Relaxed structures from a DFT study of these cases:
- bis(ethylcyclopentadienyl)ruthenium adsorbed on a full inhibitor layer of aniline (bound by aniline → C6H6N* + ½ H2; 3.0 per nm²) on bare Rh(111)
- the reaction Ru(EtCp)2 → C14H17Ru* + H* (by C-H scission; Ru(EtCp)2 = bis(ethylcyclopentadienyl)ruthenium) at a full inhibitor layer of aniline (bound by aniline → C6H6N* + ½ H2; 3.0 per nm²) on bare Rh(111)
- the reaction [C6H5N]H* + Ru(EtCp)2 → [C6H5N]Ru(EtCp)* + EtCpH (Ru(EtCp)2 = bis(ethylcyclopentadienyl)ruthenium) at a full inhibitor layer of aniline (bound by aniline → C6H6N* + ½ H2; 3.0 per nm²) on bare Rh(111)
- the reaction Ru(EtCp)2 → Ru(EtCp)* + EtCp* (Ru(EtCp)2 = bis(ethylcyclopentadienyl)ruthenium) at a full inhibitor layer of aniline (bound by aniline → C6H6N* + ½ H2; 3.0 per nm²) on bare Rh(111)
- bis(ethylcyclopentadienyl)ruthenium adsorbed on a full inhibitor layer of aniline (bound by aniline → C6H6N* + ½ H2; 3.0 per nm²), less one molecule per cell, on bare Rh(111)
- the reaction Ru(EtCp)2 → C14H17Ru* + H* (by C-H scission; Ru(EtCp)2 = bis(ethylcyclopentadienyl)ruthenium) at a full inhibitor layer of aniline (bound by aniline → C6H6N* + ½ H2; 3.0 per nm²), less one molecule per cell, on bare Rh(111)
- the reaction [C6H5N]H* + Ru(EtCp)2 → [C6H5N]Ru(EtCp)* + EtCpH (Ru(EtCp)2 = bis(ethylcyclopentadienyl)ruthenium) at a full inhibitor layer of aniline (bound by aniline → C6H6N* + ½ H2; 3.0 per nm²), less one molecule per cell, on bare Rh(111)

They can include metastable forms and reference structures, such as a clean host or a free molecule. Learned potentials proposed many of the starting structures, and made any amorphous part.

A slab (C32H36N3Rh64Ru, net moment 8.1 μB), relaxed in r2SCAN+rVV10 with the first 32 atoms held:
136
Lattice="10.7142 0 0 -5.3571 9.2788 0 0 0 30" pbc="T T F"
Rh 0 1.546 6
Rh 2.679 1.546 6
Rh 5.357 1.546 6
Rh 8.036 1.546 6
Rh -1.339 3.866 6
Rh 1.339 3.866 6
Rh 4.018 3.866 6
Rh 6.696 3.866 6
Rh -2.679 6.186 6
Rh 0 6.186 6
Rh 2.679 6.186 6
Rh 5.357 6.186 6
Rh -4.018 8.506 6
Rh -1.339 8.506 6
Rh 1.339 8.506 6
Rh 4.018 8.506 6
Rh 1.339 0.773 8.187
Rh 4.018 0.773 8.187
Rh 6.696 0.773 8.187
Rh 9.375 0.773 8.187
Rh 0 3.093 8.187
Rh 2.679 3.093 8.187
Rh 5.357 3.093 8.187
Rh 8.036 3.093 8.187
Rh -1.339 5.413 8.187
Rh 1.339 5.413 8.187
Rh 4.018 5.413 8.187
Rh 6.696 5.413 8.187
Rh -2.679 7.732 8.187
Rh 0 7.732 8.187
Rh 2.679 7.732 8.187
Rh 5.357 7.732 8.187
Rh 2.688 0 10.342
Rh 1.327 2.328 10.317
Rh 4.023 2.33 10.33
Rh 9.346 2.313 10.335
Rh 8.033 4.64 10.337
Rh 6.69 6.953 10.325
Rh 5.354 9.277 10.327
Rh 8.048 0.028 10.393
Rh 6.699 2.32 10.351
Rh 2.659 4.646 10.355
Rh 5.332 4.627 10.368
Rh -0.006 4.652 10.361
Rh -1.327 6.955 10.376
Rh 1.354 6.984 10.393
Rh 4.012 6.96 10.378
Rh 0.012 9.27 10.379
Rh -0.068 1.545 12.434
Rh 2.682 1.548 12.435
Rh 5.324 1.551 12.48
Rh -1.419 3.785 12.476
Rh 6.684 3.843 12.495
Rh -2.648 6.125 12.516
Rh 2.717 6.181 12.541
Rh 5.364 6.194 12.511
Rh -3.996 8.561 12.518
Rh 1.245 3.808 12.562
Rh 0.045 6.265 12.573
Rh -1.366 8.497 12.586
Rh 4.087 8.543 12.576
Rh 1.398 8.607 12.586
Rh 3.996 3.845 12.684
Rh 8.052 1.749 13.515
H 6.424 2.451 13.646
C 5.838 6.564 14.526
C 5.937 8.014 14.542
N 1.965 9.23 14.514
C 1.709 2.976 14.555
C 3.137 3.151 14.642
C 0.841 4.092 14.602
C 1.378 5.426 14.61
C 2.808 5.637 14.627
C 7.047 5.791 14.552
C -2.4 6.412 14.581
N 0.463 6.417 14.62
C -2.27 7.852 14.573
C -3.487 8.643 14.604
N 4.719 8.647 14.618
C 3.675 4.46 14.717
H 0.931 7.309 14.737
H 2.854 8.763 14.715
H 10.204 0.36 14.81
H 1.291 2.009 14.795
H 4.943 1.019 14.923
H -0.197 3.977 14.907
H 7.002 4.757 14.878
H -1.558 5.842 14.937
H 1.949 0.373 14.992
H 3.723 2.333 15.034
H 5.015 6.223 15.131
H 3.152 6.562 15.085
H -1.395 8.245 15.079
H 4.637 4.542 15.204
C 8.346 2.451 15.444
C 1.216 9.192 15.696
C 5.324 0.52 15.811
H -0.283 1.809 15.979
H 6.26 2.989 16.068
C 9.414 1.991 16.292
C 7.244 2.643 16.352
H 2.708 8.054 16.75
H -0.209 6.199 16.766
C 1.724 8.508 16.816
C 4.605 0.467 16.995
H -2.846 6.653 16.972
H 3.634 0.95 17.059
H 1.624 3.768 17.118
Ru -1.941 3.841 17.344
H 2.033 5.455 17.406
H 0.533 0.086 17.472
C -0.856 5.782 17.521
C 8.942 1.707 17.615
C 7.575 2.131 17.649
C -2.261 6.019 17.618
C 1.933 4.479 17.886
C 0.995 8.439 17.992
H 0.967 1.675 18.115
C -0.247 9.058 18.093
C 0.449 0.74 18.345
H 2.917 4.184 18.255
H 6.909 2.055 18.497
C -0.468 4.919 18.591
C 9.7 0.995 18.694
C -2.762 5.296 18.734
H 1.397 7.891 18.838
H 9.204 0.033 18.876
C 0.913 4.525 19.012
H -0.819 8.993 19.011
H 6.925 5.265 19.067
H 0.971 0.257 19.172
C -1.658 4.607 19.328
H 0.864 3.553 19.516
H 9.628 1.55 19.635
H 1.252 5.237 19.777
H -1.704 3.966 20.198

A slab (C18H18N3Rh64, net moment 7 μB), relaxed in r2SCAN+rVV10 with the first 32 atoms held:
103
Lattice="10.7142 0 0 -5.3571 9.2788 0 0 0 27.5" pbc="T T F"
Rh 0 1.546 6
Rh 2.679 1.546 6
Rh 5.357 1.546 6
Rh 8.036 1.546 6
Rh -1.339 3.866 6
Rh 1.339 3.866 6
Rh 4.018 3.866 6
Rh 6.696 3.866 6
Rh -2.679 6.186 6
Rh 0 6.186 6
Rh 2.679 6.186 6
Rh 5.357 6.186 6
Rh -4.018 8.506 6
Rh -1.339 8.506 6
Rh 1.339 8.506 6
Rh 4.018 8.506 6
Rh 1.339 0.773 8.187
Rh 4.018 0.773 8.187
Rh 6.696 0.773 8.187
Rh 9.375 0.773 8.187
Rh 0 3.093 8.187
Rh 2.679 3.093 8.187
Rh 5.357 3.093 8.187
Rh 8.036 3.093 8.187
Rh -1.339 5.413 8.187
Rh 1.339 5.413 8.187
Rh 4.018 5.413 8.187
Rh 6.696 5.413 8.187
Rh -2.679 7.732 8.187
Rh 0 7.732 8.187
Rh 2.679 7.732 8.187
Rh 5.357 7.732 8.187
Rh 1.328 2.332 10.315
Rh 4.019 2.335 10.328
Rh 6.686 2.323 10.338
Rh 9.341 2.315 10.344
Rh -2.687 4.654 10.34
Rh 6.698 6.954 10.339
Rh -5.353 9.272 10.315
Rh -2.67 9.277 10.341
Rh 2.684 9.27 10.35
Rh 2.654 4.648 10.358
Rh 5.327 4.639 10.37
Rh -0.005 4.663 10.366
Rh 4.02 6.949 10.379
Rh -1.333 6.956 10.394
Rh 1.344 6.974 10.396
Rh -0.012 9.268 10.363
Rh -0.035 1.563 12.415
Rh 2.683 1.564 12.428
Rh 5.312 1.567 12.456
Rh -1.398 3.832 12.465
Rh 6.687 3.839 12.475
Rh 2.718 6.186 12.544
Rh 5.385 6.197 12.537
Rh 4.096 8.523 12.539
Rh -3.996 8.571 12.512
Rh 8.02 1.542 12.615
Rh 1.249 3.825 12.602
Rh -2.648 6.127 12.626
Rh 0.036 6.279 12.611
Rh -1.38 8.509 12.626
Rh 1.36 8.582 12.555
Rh 4.005 3.859 12.686
N 7.415 0.413 14.258
C 5.882 6.656 14.544
C 5.939 8.113 14.537
H 2.851 9.105 14.529
C 1.648 3.085 14.607
C 0.827 4.234 14.636
C 2.839 5.706 14.641
C 7.136 5.942 14.644
C -2.244 8.062 14.636
N 4.709 8.74 14.583
C -3.506 8.787 14.595
H 10.199 0.463 14.743
C 3.087 3.202 14.65
C 3.671 4.497 14.708
C 1.402 5.558 14.655
C -2.337 6.614 14.703
N 0.514 6.57 14.683
H 5.979 2.632 14.771
H 0.994 7.465 14.766
H 1.871 0.535 14.932
H 1.188 2.146 14.881
H -0.219 4.15 14.915
H 3.651 2.351 15.01
H 7.1 4.91 14.986
H -1.469 6.1 15.082
H 3.229 6.625 15.072
H 4.645 4.568 15.175
H 5.072 6.29 15.156
H -1.416 8.522 15.18
C 6.768 0.764 15.454
C 6.04 1.944 15.616
H 2.16 8.292 16.463
C 1.557 9.189 16.563
C 5.457 2.247 16.842
H 4.911 3.176 16.96
C 6.314 0.21 17.774
C 5.577 1.38 17.922
H 1.075 8.81 18.611
H 5.117 1.623 18.871

A slab (C32H36N3Rh64Ru, net moment 6.8 μB), relaxed in r2SCAN+rVV10 with the first 32 atoms held:
136
Lattice="10.7142 0 0 -5.3571 9.2788 0 0 0 30" pbc="T T F"
Rh 0 1.546 6
Rh 2.679 1.546 6
Rh 5.357 1.546 6
Rh 8.036 1.546 6
Rh -1.339 3.866 6
Rh 1.339 3.866 6
Rh 4.018 3.866 6
Rh 6.696 3.866 6
Rh -2.679 6.186 6
Rh 0 6.186 6
Rh 2.679 6.186 6
Rh 5.357 6.186 6
Rh -4.018 8.506 6
Rh -1.339 8.506 6
Rh 1.339 8.506 6
Rh 4.018 8.506 6
Rh 1.339 0.773 8.187
Rh 4.018 0.773 8.187
Rh 6.696 0.773 8.187
Rh 9.375 0.773 8.187
Rh 0 3.093 8.187
Rh 2.679 3.093 8.187
Rh 5.357 3.093 8.187
Rh 8.036 3.093 8.187
Rh -1.339 5.413 8.187
Rh 1.339 5.413 8.187
Rh 4.018 5.413 8.187
Rh 6.696 5.413 8.187
Rh -2.679 7.732 8.187
Rh 0 7.732 8.187
Rh 2.679 7.732 8.187
Rh 5.357 7.732 8.187
Rh 2.681 0.006 10.34
Rh 1.33 2.332 10.313
Rh 4.018 2.335 10.332
Rh 6.687 2.319 10.335
Rh 9.342 2.309 10.339
Rh -0.004 4.654 10.34
Rh 8.02 4.655 10.344
Rh 6.691 6.955 10.344
Rh 5.353 9.269 10.324
Rh 5.326 4.642 10.378
Rh 2.663 4.658 10.368
Rh 4.021 6.946 10.391
Rh -1.34 6.966 10.359
Rh 1.348 6.978 10.405
Rh -0.009 9.272 10.371
Rh 2.684 9.259 10.356
Rh -0.033 1.571 12.422
Rh 2.68 1.572 12.428
Rh 5.312 1.574 12.459
Rh -1.389 3.827 12.458
Rh 6.684 3.838 12.477
Rh 0.006 6.217 12.492
Rh -4.004 8.576 12.511
Rh 8.031 1.514 12.572
Rh 1.256 3.873 12.588
Rh -2.63 6.132 12.625
Rh 2.672 6.197 12.627
Rh 5.401 6.186 12.566
Rh -1.369 8.513 12.607
Rh 1.332 8.547 12.614
Rh 4.088 8.502 12.566
Rh 3.987 3.873 12.681
N 7.352 0.473 14.224
C 1.597 3.138 14.539
C 5.97 8.092 14.549
C 3.044 3.224 14.642
C 0.79 4.323 14.62
C 6.023 6.633 14.565
C -2.203 8.218 14.603
N 4.708 8.668 14.605
C -3.519 8.844 14.581
H 2.738 9.162 14.608
C 3.653 4.51 14.694
C 2.825 5.743 14.703
C -3.371 6.015 14.653
C -2.165 6.771 14.666
H 10.178 0.395 14.76
H 1.111 2.195 14.764
H 1.79 0.594 14.919
H 7.517 3.002 14.899
H -0.249 4.176 14.91
H 3.597 2.367 15.019
H 7.38 4.998 15.026
H -1.249 6.314 15.036
H 4.644 4.536 15.132
H 3.335 6.604 15.124
H -1.423 8.763 15.127
H 5.251 6.195 15.186
C 6.646 1.097 15.288
C 1.461 5.484 15.28
C 6.837 2.459 15.553
H 0.39 8.56 15.987
C 5.838 0.351 16.148
N 0.872 5.859 16.336
H 3.099 8.152 16.407
C 6.212 3.067 16.634
H 6.388 4.12 16.834
H -1.103 5.12 16.943
H -0.087 2.864 17.028
C 5.193 0.972 17.212
H 3.799 5.639 17.157
H 1.569 3.317 17.404
C 3.025 7.745 17.403
C 5.369 2.329 17.459
H -1.491 7.673 17.467
C 0.678 2.828 17.807
C 3.424 6.419 17.803
H 4.552 0.388 17.863
H 0.907 1.778 18.006
C -1.256 5.453 17.97
C -1.031 6.936 18.111
Ru 1.287 6.629 18.209
H 4.862 2.804 18.291
H -2.26 5.137 18.303
H 7.551 0.161 18.574
C 2.577 8.43 18.553
C -0.157 4.97 18.89
C 0.202 3.531 19.075
C 3.219 6.286 19.201
H 5.682 5.087 19.439
C -0.461 7.212 19.364
H -0.682 3 19.459
H 3.333 4.19 19.474
C 2.684 7.536 19.66
H 0.967 3.45 19.855
C 0.077 5.977 19.859
H -0.408 8.171 19.861
C 3.593 5.099 20.025
C 5.088 5.098 20.355
H 2.403 7.755 20.681
H 0.58 5.841 20.807
H 5.358 4.222 20.947
H 3.006 5.087 20.948
H 5.364 5.991 20.918

A slab (C25H26N3Rh64Ru, net moment 6.8 μB), relaxed in r2SCAN+rVV10 with the first 32 atoms held:
119
Lattice="10.7142 0 0 -5.3571 9.2788 0 0 0 30" pbc="T T F"
Rh 0 1.546 6
Rh 2.679 1.546 6
Rh 5.357 1.546 6
Rh 8.036 1.546 6
Rh -1.339 3.866 6
Rh 1.339 3.866 6
Rh 4.018 3.866 6
Rh 6.696 3.866 6
Rh -2.679 6.186 6
Rh 0 6.186 6
Rh 2.679 6.186 6
Rh 5.357 6.186 6
Rh -4.018 8.506 6
Rh -1.339 8.506 6
Rh 1.339 8.506 6
Rh 4.018 8.506 6
Rh 1.339 0.773 8.187
Rh 4.018 0.773 8.187
Rh 6.696 0.773 8.187
Rh 9.375 0.773 8.187
Rh 0 3.093 8.187
Rh 2.679 3.093 8.187
Rh 5.357 3.093 8.187
Rh 8.036 3.093 8.187
Rh -1.339 5.413 8.187
Rh 1.339 5.413 8.187
Rh 4.018 5.413 8.187
Rh 6.696 5.413 8.187
Rh -2.679 7.732 8.187
Rh 0 7.732 8.187
Rh 2.679 7.732 8.187
Rh 5.357 7.732 8.187
Rh 2.68 0.01 10.338
Rh 1.329 2.34 10.326
Rh 4.018 2.333 10.333
Rh 6.687 2.32 10.337
Rh 9.344 2.311 10.342
Rh 8.023 4.655 10.346
Rh 6.692 6.955 10.34
Rh 2.687 9.263 10.348
Rh 5.355 9.277 10.321
Rh -0.002 4.65 10.356
Rh 5.327 4.64 10.376
Rh 2.658 4.651 10.378
Rh 4.022 6.945 10.382
Rh -1.34 6.965 10.357
Rh 1.349 6.967 10.385
Rh -0.007 9.272 10.365
Rh -0.033 1.581 12.429
Rh 2.678 1.58 12.434
Rh 5.318 1.569 12.467
Rh -1.389 3.828 12.469
Rh 6.69 3.839 12.478
Rh 0.014 6.23 12.489
Rh 4.092 8.504 12.543
Rh -4.008 8.579 12.491
Rh 8.024 1.53 12.592
Rh -2.626 6.133 12.627
Rh 2.687 6.19 12.613
Rh 5.404 6.182 12.556
Rh -1.372 8.516 12.592
Rh 1.35 8.539 12.564
Rh 1.233 3.891 12.699
Rh 3.995 3.861 12.672
N 7.395 0.401 14.178
C 5.934 8.073 14.536
H 2.778 9.066 14.54
C 1.637 3.164 14.643
C 6.011 6.616 14.559
C -2.258 8.237 14.579
N 4.674 8.641 14.592
C -3.574 8.844 14.56
C 3.089 3.205 14.664
C 3.742 4.468 14.684
C 2.952 5.724 14.669
C -3.378 6.012 14.654
C -2.189 6.792 14.668
H 10.14 0.368 14.754
C 0.871 4.362 14.794
H 1.72 0.593 14.894
H 1.136 2.233 14.873
H 3.632 2.332 15.018
H 7.384 4.996 15.037
H -1.268 6.356 15.046
H -0.157 4.255 15.128
H 4.739 4.474 15.112
H 3.451 6.591 15.096
H -1.498 8.812 15.087
C 1.592 5.564 15.246
H 5.251 6.169 15.186
H 0.299 8.114 15.178
C 6.576 0.735 15.27
H 7.024 2.809 15.324
C 6.49 1.997 15.807
C 0.528 8.917 15.869
N 1.179 6.311 16.195
C 5.741 2.194 16.994
H 4.309 7.867 17.056
C -0.207 9.114 17.076
H 5.672 3.195 17.407
Ru 1.501 7.682 17.42
H -0.996 8.418 17.353
H 3.867 5.15 17.46
C 5.101 1.155 17.621
C 3.569 7.89 17.845
H 8.387 0.789 17.932
C 2.898 9.067 18.318
H 4.508 1.339 18.509
C 3.512 5.34 18.478
H 2.651 4.682 18.628
C 3.066 6.761 18.587
H 5.503 5.606 19.311
H 4.891 3.952 19.434
C 2.017 8.683 19.37
C 4.609 5.005 19.49
C 2.094 7.275 19.514
H 6.702 0.061 19.9
H 1.515 6.677 20.203
H 4.272 5.208 20.508

A slab (C26H30N2Rh64Ru, net moment 6.2 μB), relaxed in r2SCAN+rVV10 with the first 32 atoms held:
123
Lattice="10.7142 0 0 -5.3571 9.2788 0 0 0 27.5" pbc="T T F"
Rh 0 1.546 6
Rh 2.679 1.546 6
Rh 5.357 1.546 6
Rh 8.036 1.546 6
Rh -1.339 3.866 6
Rh 1.339 3.866 6
Rh 4.018 3.866 6
Rh 6.696 3.866 6
Rh -2.679 6.186 6
Rh 0 6.186 6
Rh 2.679 6.186 6
Rh 5.357 6.186 6
Rh -4.018 8.506 6
Rh -1.339 8.506 6
Rh 1.339 8.506 6
Rh 4.018 8.506 6
Rh 1.339 0.773 8.187
Rh 4.018 0.773 8.187
Rh 6.696 0.773 8.187
Rh 9.375 0.773 8.187
Rh 0 3.093 8.187
Rh 2.679 3.093 8.187
Rh 5.357 3.093 8.187
Rh 8.036 3.093 8.187
Rh -1.339 5.413 8.187
Rh 1.339 5.413 8.187
Rh 4.018 5.413 8.187
Rh 6.696 5.413 8.187
Rh -2.679 7.732 8.187
Rh 0 7.732 8.187
Rh 2.679 7.732 8.187
Rh 5.357 7.732 8.187
Rh 2.685 0.002 10.342
Rh 1.339 2.329 10.322
Rh 4.014 2.339 10.339
Rh 6.684 2.329 10.335
Rh 9.363 2.327 10.318
Rh -2.685 4.659 10.342
Rh 6.696 6.958 10.346
Rh 5.357 9.272 10.326
Rh 2.664 4.639 10.362
Rh 5.328 4.642 10.374
Rh 0.002 4.664 10.368
Rh 1.353 6.948 10.352
Rh -1.335 6.957 10.388
Rh 4.026 6.953 10.385
Rh -0.014 9.27 10.35
Rh 2.69 9.265 10.355
Rh -0.047 1.565 12.423
Rh 2.693 1.56 12.438
Rh 5.354 1.543 12.48
Rh 8.015 1.561 12.506
Rh -1.382 3.846 12.463
Rh 6.69 3.834 12.475
Rh 2.719 6.183 12.546
Rh 5.383 6.206 12.544
Rh 1.341 8.54 12.455
Rh -4.009 8.578 12.517
Rh 1.259 3.82 12.626
Rh -2.65 6.137 12.618
Rh 0.038 6.27 12.608
Rh -1.368 8.513 12.625
Rh 4.024 8.548 12.621
Rh 4.015 3.85 12.716
C 5.908 6.674 14.544
C 5.954 8.133 14.535
H 7.996 0.705 14.639
C 1.68 3.148 14.642
C 0.869 4.31 14.646
C 7.162 5.959 14.634
C -2.228 8.086 14.633
N 4.711 8.739 14.596
C -3.492 8.81 14.596
C 3.122 3.253 14.693
C 3.717 4.542 14.736
C 1.461 5.631 14.656
C 2.897 5.758 14.652
C -2.311 6.635 14.689
N 0.587 6.661 14.676
H 1.093 7.55 14.739
H 10.177 0.455 14.805
H 1.881 0.562 14.925
H 1.21 2.217 14.933
H -0.177 4.247 14.929
H 7.124 4.923 14.965
H 3.293 6.691 15.048
H 3.681 2.406 15.074
H -1.438 6.124 15.062
H 5.429 1.17 15.212
H 4.697 4.595 15.192
H 5.107 6.304 15.165
H -1.404 8.537 15.19
C 7.633 1.497 15.293
C 6.263 1.712 15.64
C 8.426 2.385 16.083
H -1.211 2.477 16.054
C 6.216 2.736 16.638
C 7.559 3.158 16.921
H 4.578 7.865 17.008
H 5.322 3.113 17.113
H 1.991 7.4 17.085
H 0.001 0.948 17.237
H -2.664 5.193 17.256
Ru 7.339 1.03 17.4
H -4.084 9.076 17.682
C 7.993 4.261 17.835
C 2.03 8.171 17.843
C 0.291 0.186 17.962
C 4.616 8.345 17.99
H -1.701 4.051 18.172
H -0.131 8.517 18.319
C 3.227 8.771 18.352
C 0.907 8.761 18.496
H 6.068 4.747 18.724
H 4.937 7.576 18.705
H 0.389 0.674 18.934
C 7.079 4.473 19.036
C 8.185 0.466 19.326
C 6.758 0.458 19.416
H 7.01 3.559 19.629
H 7.455 5.275 19.672
H 8.849 1.097 19.898
H 6.157 1.081 20.062

A slab (C26H30N2Rh64Ru, net moment 6.1 μB), relaxed in r2SCAN+rVV10 with the first 32 atoms held:
123
Lattice="10.7142 0 0 -5.3571 9.2788 0 0 0 27.5" pbc="T T F"
Rh 0 1.546 6
Rh 2.679 1.546 6
Rh 5.357 1.546 6
Rh 8.036 1.546 6
Rh -1.339 3.866 6
Rh 1.339 3.866 6
Rh 4.018 3.866 6
Rh 6.696 3.866 6
Rh -2.679 6.186 6
Rh 0 6.186 6
Rh 2.679 6.186 6
Rh 5.357 6.186 6
Rh -4.018 8.506 6
Rh -1.339 8.506 6
Rh 1.339 8.506 6
Rh 4.018 8.506 6
Rh 1.339 0.773 8.187
Rh 4.018 0.773 8.187
Rh 6.696 0.773 8.187
Rh 9.375 0.773 8.187
Rh 0 3.093 8.187
Rh 2.679 3.093 8.187
Rh 5.357 3.093 8.187
Rh 8.036 3.093 8.187
Rh -1.339 5.413 8.187
Rh 1.339 5.413 8.187
Rh 4.018 5.413 8.187
Rh 6.696 5.413 8.187
Rh -2.679 7.732 8.187
Rh 0 7.732 8.187
Rh 2.679 7.732 8.187
Rh 5.357 7.732 8.187
Rh 2.685 0.003 10.343
Rh -1.346 2.332 10.311
Rh 1.339 2.328 10.324
Rh 4.013 2.339 10.341
Rh 6.683 2.33 10.333
Rh -2.686 4.66 10.344
Rh 6.695 6.958 10.347
Rh 5.354 9.272 10.327
Rh 2.665 4.64 10.363
Rh 5.328 4.643 10.377
Rh 0.003 4.663 10.368
Rh 1.352 6.949 10.358
Rh -1.334 6.957 10.388
Rh 4.026 6.954 10.389
Rh -0.012 9.269 10.351
Rh 2.688 9.265 10.352
Rh -0.058 1.567 12.425
Rh 2.695 1.561 12.44
Rh 5.363 1.54 12.481
Rh 8.019 1.559 12.478
Rh -1.385 3.846 12.466
Rh 6.694 3.829 12.482
Rh 2.721 6.179 12.548
Rh 5.385 6.209 12.546
Rh -4.015 8.582 12.514
Rh 1.348 8.551 12.468
Rh 1.261 3.818 12.624
Rh -2.653 6.14 12.619
Rh 0.038 6.267 12.603
Rh -1.368 8.517 12.618
Rh 4.008 8.556 12.633
Rh 4.022 3.844 12.714
C 5.904 6.691 14.546
C 5.937 8.15 14.538
C 1.699 3.123 14.639
C 0.882 4.28 14.65
C 7.161 5.988 14.648
C -2.244 8.118 14.625
N 4.689 8.745 14.595
C -3.512 8.833 14.594
C 3.142 3.23 14.695
C 3.728 4.523 14.738
C 1.466 5.602 14.654
C 2.901 5.731 14.65
N 0.587 6.629 14.658
C -2.318 6.67 14.689
H 1.087 7.52 14.729
H 10.118 0.463 14.813
H 1.86 0.585 14.922
H 1.226 2.195 14.93
H -0.163 4.206 14.937
H 7.133 4.962 15.003
H 3.706 2.382 15.074
H 6.119 2.374 15.105
H -1.44 6.162 15.053
H 3.297 6.659 15.051
H 4.705 4.588 15.2
H 5.101 6.312 15.157
H -1.413 8.591 15.151
H 8.778 2.56 15.278
C 6.659 2.718 15.98
H 2.831 8.387 16.049
C 8.087 2.817 16.074
H -0.596 5.511 16.89
H 0.258 8.417 16.94
C 2.486 8.644 17.041
H 10.528 0.249 17.104
C 6.108 3.164 17.224
H -0.179 3.051 17.314
C 8.427 3.309 17.378
H 5.075 7.038 17.426
H 5.058 3.211 17.475
C 1.137 8.692 17.506
Ru 7.364 1.413 17.554
C -0.917 3.603 17.906
C -0.582 5.097 17.9
C 7.194 3.522 18.081
H -4.173 7.731 18.126
C 3.352 9.075 18.102
C 4.847 9.1 18.057
C 5.452 7.702 18.207
H 0.411 5.28 18.317
H -1.307 5.657 18.496
H -0.135 0.482 18.844
H -0.84 3.221 18.928
C 1.154 9.16 18.856
H 7.107 3.89 19.094
C 7.875 0.11 19.224
H 5.19 7.261 19.172
H 5.648 0.035 19.486
H 8.223 0.47 20.182

A slab (C26H30N2Rh64Ru, net moment 7 μB), relaxed in r2SCAN+rVV10 with the first 32 atoms held:
123
Lattice="10.7142 0 0 -5.3571 9.2788 0 0 0 27.5" pbc="T T F"
Rh 0 1.546 6
Rh 2.679 1.546 6
Rh 5.357 1.546 6
Rh 8.036 1.546 6
Rh -1.339 3.866 6
Rh 1.339 3.866 6
Rh 4.018 3.866 6
Rh 6.696 3.866 6
Rh -2.679 6.186 6
Rh 0 6.186 6
Rh 2.679 6.186 6
Rh 5.357 6.186 6
Rh -4.018 8.506 6
Rh -1.339 8.506 6
Rh 1.339 8.506 6
Rh 4.018 8.506 6
Rh 1.339 0.773 8.187
Rh 4.018 0.773 8.187
Rh 6.696 0.773 8.187
Rh 9.375 0.773 8.187
Rh 0 3.093 8.187
Rh 2.679 3.093 8.187
Rh 5.357 3.093 8.187
Rh 8.036 3.093 8.187
Rh -1.339 5.413 8.187
Rh 1.339 5.413 8.187
Rh 4.018 5.413 8.187
Rh 6.696 5.413 8.187
Rh -2.679 7.732 8.187
Rh 0 7.732 8.187
Rh 2.679 7.732 8.187
Rh 5.357 7.732 8.187
Rh 0.002 0.002 10.303
Rh 2.696 0.013 10.325
Rh 8.02 0.01 10.299
Rh 6.676 2.34 10.343
Rh 4.017 6.934 10.346
Rh -4.018 6.96 10.349
Rh 5.343 0.015 10.361
Rh -1.335 2.317 10.358
Rh 1.329 2.313 10.363
Rh 4.025 2.335 10.375
Rh -2.682 4.646 10.357
Rh -0.002 4.641 10.366
Rh 2.662 4.627 10.36
Rh 5.332 4.643 10.375
Rh -1.341 6.953 10.388
Rh 1.331 6.951 10.353
Rh 1.329 8.528 12.438
Rh 3.953 8.503 12.378
Rh 8.01 1.533 12.532
Rh 2.719 1.562 12.452
Rh -1.383 3.851 12.485
Rh 6.689 3.875 12.463
Rh 2.697 6.199 12.536
Rh -4.001 8.583 12.479
Rh 1.27 3.799 12.599
Rh -2.681 6.155 12.642
Rh 0.003 6.237 12.584
Rh 5.368 6.279 12.6
Rh -1.353 8.514 12.573
Rh -0.077 1.484 12.668
Rh 5.401 1.565 12.724
Rh 4.022 3.891 12.723
H 4.266 9.013 14.312
C -4.562 8.606 14.51
C -3.196 9.016 14.536
N 10.46 0.294 14.561
C 7.602 1.428 14.556
C 1.807 3.179 14.62
C 0.905 4.269 14.616
C 1.392 5.624 14.623
C 2.816 5.859 14.633
N 0.444 6.583 14.645
C 5.826 7.167 14.562
C -2.092 8.092 14.598
H 8.395 2.296 14.717
C 3.235 3.394 14.702
C 3.733 4.723 14.726
C 6.941 6.249 14.684
C -2.422 6.678 14.697
H 0.872 7.51 14.706
H 2.388 0.772 14.758
C 6.212 1.919 14.771
H 6.058 2.999 14.838
H 1.389 2.234 14.935
H -0.128 4.114 14.914
H 3.84 2.593 15.099
H 6.733 5.253 15.063
H -1.663 6.029 15.109
H 3.125 6.787 15.1
H 4.941 6.926 15.142
H -1.185 8.433 15.088
H 2.831 8.601 15.091
H 4.698 4.894 15.186
C 7.77 0.262 15.451
C 5.655 1.094 15.838
Ru 9.459 1.459 16.048
C 6.545 0.143 16.242
H 4.679 1.244 16.285
H 1.267 7.41 16.933
H 0.931 3.302 17.038
H 2 0.73 17.09
H -1.617 4.17 17.089
H 5.808 7.976 17.141
H -1.132 8.118 17.221
C 0.072 2.728 17.349
C 1.015 8.403 17.324
C -1.279 3.185 17.377
C 0.096 1.366 17.777
C 1.322 0.519 17.924
C 8.614 2.134 17.895
H -3.386 7.734 18.007
C -4.316 8.303 17.999
C -0.367 8.363 17.961
C 9.466 1.005 18.134
H 7.547 2.176 18.056
H 1.767 8.601 18.098
H 4.731 0.047 18.407
H 9.161 0.049 18.529
H -0.408 7.608 18.748
H 1.853 0.838 18.829
H 5.845 8.049 18.906
